Calculated properties

compound, case, functional, remark, result
shorted MIM capacitor with a monoclinic (P21/c) Hf0.5Zr0.5O2(001) dielectric and Mo(110) electrodes, "8 cation planes thick, ordered alloy, clamped to the polar phase's lattice, twofold axis a along the polar phase's long axis, bcc Mo strained to fit the film, abrupt single-domain model", TASK on r2SCAN+rVV10 geometries, the same calculation in HSE06 missed its lab check, electron barrier (mean of both interfaces) 1.41 eV; hole barrier (mean of both interfaces) 3.73 eV
a shorted capacitor of tetragonal (P4mm) KNbO3 (001) between Pd(001) electrodes, "17 cation planes thick, ending in KO, fcc Pd strained to fit the film, abrupt single-domain model", LDA on r2SCAN+rVV10 geometries, the same calculation in HSE06 missed its lab check; a band edge may be pinned at the Fermi level, electron barrier (interface that the polarization points away from) 1.22 eV; electron barrier (interface that the polarization points toward) 0.54 eV; hole barrier (interface that the polarization points away from) 0.30 eV; hole barrier (interface that the polarization points toward) 0.98 eV
"shorted FeCAP made of (001)-oriented Pca21 Hf0.5Zr0.5O2 and (111)-oriented, zirconium-terminated ZrN electrodes", "NaCl-type ZrN strained onto a cation-ordered film of 8 cation planes, sharp-interface monodomain model, polarization relative to the cubic CaF₂-type structure", PBEsol with a finer k-mesh on r2SCAN+rVV10 geometries, "the same calculation in HSE06 missed its lab check; the electrode is strained by up to 6.7%; a band edge is near the Fermi level in r2SCAN+rVV10, so carriers may spill into the film", electron barrier (interface that the polarization points away from) 0.74 eV; electron barrier (interface that the polarization points toward) 0.19 eV; hole barrier (interface that the polarization points away from) 3.27 eV; hole barrier (interface that the polarization points toward) 3.83 eV
a shorted capacitor of polar (Pca21) Hf0.5Zr0.5O2 (001) between W(110) electrodes, "8 cation planes thick, ordered alloy, bcc W strained to fit the film, abrupt single-domain model, polarization counted from cubic fluorite, with W in place of all the outermost cations and 1 O added for each outermost cation at its top interface, polarized away from the top interface", TASK on r2SCAN+rVV10 geometries, the same calculation in HSE06 missed its lab check; the film became distorted at an interface, electron barrier (interface that the polarization points away from) 2.76 eV; electron barrier (interface that the polarization points toward) 2.40 eV; hole barrier (interface that the polarization points away from) 2.62 eV; hole barrier (interface that the polarization points toward) 2.98 eV
"short-circuited CoSi2/o-HfO2/CoSi2 heterostructure (polar Pca2_1 phase, Co-terminated electrodes, all layers (001)-oriented)", "film thickness 8 cation planes, fluorite-structured CoSi2 strained in-plane to match the film, atomically sharp interfaces, single-domain state, P measured from cubic fluorite", PBEsol in Quantum ESPRESSO on r2SCAN+rVV10 geometries, the same calculation in HSE06 missed its lab check; the electrode is strained by up to 5.6%, electron barrier (interface that the polarization points away from) 1.72 eV; electron barrier (interface that the polarization points toward) 2.87 eV; hole barrier (interface that the polarization points away from) 2.76 eV; hole barrier (interface that the polarization points toward) 1.61 eV
shorted metal-ferroelectric-metal structure of Pca2_1 HfO2(001) with Re(0001) as top and bottom electrodes, "t = 8 cation layers, hcp Re strained to film, monodomain, abrupt interfaces, P = 0 for cubic fluorite", HSE06 band edges on the r2SCAN+rVV10 line-up, this method missed its lab check; the electrode is strained by up to 5.3%, electron barrier (interface that the polarization points away from) 1.99 eV; electron barrier (interface that the polarization points toward) 3.07 eV; hole barrier (interface that the polarization points away from) 4.22 eV; hole barrier (interface that the polarization points toward) 3.15 eV
short-circuited metal-ferroelectric-metal capacitor of P4mm PbZr0.5Ti0.5O3(001) with NiO2-terminated LaNiO3(001) as the metal, "17 cation planes thick, ending in PbO, ordered alloy, cubic perovskite LaNiO3 strained to fit the film, abrupt single-domain model", PBEsol with a finer k-mesh on r2SCAN+rVV10 geometries, "the same calculation in HSE06 missed its lab check; the electrode is strained by up to 5.1%; sensitive to spin; carriers spilled into the film in r2SCAN+rVV10, so barriers and fields reflect a pinned band edge, not the interface", electron barrier (interface that the polarization points away from) 2.58 eV; electron barrier (interface that the polarization points toward) 1.48 eV; hole barrier (interface that the polarization points away from) -0.17 eV; hole barrier (interface that the polarization points toward) 0.93 eV
"capacitor at V = 0 (film: wurtzite GaN (0001), both electrodes: NbN (111) with Nb termination)", "film with 8 cation planes, rocksalt NbN coherently strained to it, no domain walls", self-consistent HSE06 on r2SCAN+rVV10 geometries, "the same calculation in HSE06 missed its lab check; an interface reacted; a band edge is near the Fermi level in r2SCAN+rVV10, so carriers may spill into the film; in GaN, electron barriers came out too high and hole barriers too low; a hybrid is unreliable in the metal", electron barrier (interface that the polarization points away from) 1.00 eV; electron barrier (interface that the polarization points toward) 0.62 eV; hole barrier (interface that the polarization points away from) 2.28 eV; hole barrier (interface that the polarization points toward) 2.65 eV
"short-circuited CoSi2/o-Hf0.5Zr0.5O2/CoSi2 heterostructure (polar Pca2_1 phase, Si-terminated electrodes, all layers (001)-oriented)", "thickness 8 cation planes, ordered alloy, CoSi2 (fluorite structure) strained to the film, abrupt single-domain model, P relative to cubic fluorite", HSE06 band edges on the r2SCAN+rVV10 line-up, this method missed its lab check; the electrode is strained by up to 5.1%, electron barrier (interface that the polarization points away from) 1.99 eV; electron barrier (interface that the polarization points toward) 1.89 eV; hole barrier (interface that the polarization points away from) 3.75 eV; hole barrier (interface that the polarization points toward) 3.85 eV
t-BaTiO3(001) (space group P4mm) between Ir-terminated IrAl(001) electrodes in short circuit, "16 cation planes thick, ending in TiO2 below and BaO above, CsCl-type IrAl strained to fit the film, abrupt single-domain model, polarized away from the top interface", LDA on r2SCAN+rVV10 geometries, "the same calculation in HSE06 missed its lab check; the electrode is strained by up to 6.2%; carriers spilled into the film in r2SCAN+rVV10, so barriers and fields reflect a pinned band edge, not the interface", electron barrier (interface that the polarization points away from) -0.24 eV; electron barrier (interface that the polarization points toward) -0.14 eV; hole barrier (interface that the polarization points away from) 2.02 eV; hole barrier (interface that the polarization points toward) 1.92 eV
tetragonal (P4mm) KNbO3(001) sandwiched between short-circuited Al(001) electrodes, "16 cation planes thick, ending in NbO2 below and KO above, fcc Al strained to fit the film, abrupt single-domain model, polarized toward the top interface", PBEsol with a finer k-mesh on r2SCAN+rVV10 geometries, "the same calculation in HSE06 missed its lab check; an electrode reconstructed; sensitive to the k-mesh; carriers spilled into the film in r2SCAN+rVV10, so barriers and fields reflect a pinned band edge, not the interface", electron barrier (interface that the polarization points away from) -0.33 eV; electron barrier (interface that the polarization points toward) -0.32 eV; hole barrier (interface that the polarization points away from) 1.88 eV; hole barrier (interface that the polarization points toward) 1.86 eV
tetragonal (P4mm) PbTiO3(001) sandwiched between short-circuited Pt(001) electrodes, "17 cation planes thick, ending in TiO2, fcc Pt strained to fit the film, abrupt single-domain model, with Hf in place of all the outermost cations at its top interface, polarized toward the top interface", PBEsol with a finer k-mesh on r2SCAN+rVV10 geometries, the same calculation in HSE06 missed its lab check; a band edge may be pinned at the Fermi level, electron barrier (interface that the polarization points away from) 0.89 eV; electron barrier (interface that the polarization points toward) 1.40 eV; hole barrier (interface that the polarization points away from) 0.84 eV; hole barrier (interface that the polarization points toward) 0.33 eV
a shorted capacitor of polar (Pca21) ZrO2 (111) between N-ended MoN(0001) electrodes, "6 cation planes thick, NiAs-type MoN strained to fit the film, abrupt single-domain model, polarization counted from cubic fluorite", RPBE on r2SCAN+rVV10 geometries, the same calculation in HSE06 missed its lab check; an electrode reconstructed; the film became distorted at an interface, electron barrier (interface that the polarization points away from) 2.57 eV; electron barrier (interface that the polarization points toward) 2.31 eV; hole barrier (interface that the polarization points away from) 1.38 eV; hole barrier (interface that the polarization points toward) 1.64 eV
tetragonal (P4mm) PbTiO3(001) sandwiched between short-circuited Cr(001) electrodes, "17 cation-containing layers, PbO facing the electrodes, body-centred cubic Cr strained into registry with the film, atomically abrupt, monodomain", LDA on r2SCAN+rVV10 geometries, "the same calculation in HSE06 missed its lab check; carriers spilled into the film in r2SCAN+rVV10, so barriers and fields reflect a pinned band edge, not the interface", electron barrier (interface that the polarization points away from) -0.15 eV; electron barrier (interface that the polarization points toward) 0.00 eV; hole barrier (interface that the polarization points away from) 1.79 eV; hole barrier (interface that the polarization points toward) 1.64 eV
a shorted capacitor of wurtzite Al0.67Sc0.33N (0001) between Ti-ended TiN(111) electrodes, "8 cation planes thick, ordered alloy with zigzag chains of the rarer cation, rock-salt TiN strained to fit the film, abrupt single-domain model, with 1/3 N removed for each outermost cation at its top interface, polarized toward the top interface", RPBE on r2SCAN+rVV10 geometries, the same calculation in HSE06 missed its lab check; the electrode is strained by up to 5.6%, electron barrier (interface that the polarization points away from) 0.54 eV; electron barrier (interface that the polarization points toward) 0.51 eV; hole barrier (interface that the polarization points away from) 2.40 eV; hole barrier (interface that the polarization points toward) 2.43 eV
shorted MIM structure with TiN(001) plates and a (001)-oriented P4mm BaTiO3 insulator, "17 cation planes thick, ending in BaO, rock-salt TiN strained to fit the film, abrupt single-domain model", r2SCAN+rVV10, "the same calculation in HSE06 missed its lab check; the electrode is strained by up to 6.1%; carriers spilled into the film in r2SCAN+rVV10, so barriers and fields reflect a pinned band edge, not the interface", electron barrier (interface that the polarization points away from) -0.46 eV; electron barrier (interface that the polarization points toward) 0.00 eV; hole barrier (interface that the polarization points away from) 2.70 eV; hole barrier (interface that the polarization points toward) 2.23 eV